Simulation summary

Compound  Symmetry  Case  Theory  Lowest optical phonon at the zone centre (negative if imaginary) [cm⁻¹]
VAs4  C2/c  -  PBEsol  86.66
SnMgCuAgTe4  I-4, tetragonal  +2% strain applied along the [001] axis  r2SCAN  38.63